crystal	method	remark	thermodynamic energy threshold E_thr at 0 K [eV]
TeO2(OH)⁻ formation through loss of neutral OH in DEA to gaseous TeO2(OH)2	PBE0-D3(BJ)//ωB97X-D3(BJ)	not checked against measurements	-1.25
the gas-phase dissociative ionization e⁻ + GaMe(NCO) → Ga(NCO)⁺ + CH3 + 2 e⁻	B2GP-PLYP-D3(BJ)//ωB97X-D3(BJ)	not checked against measurements	10.67